Computed values

* Y₂O (space group P6₃mc, #186): HSE06 formation energy from the elements -1.86 eV atom⁻¹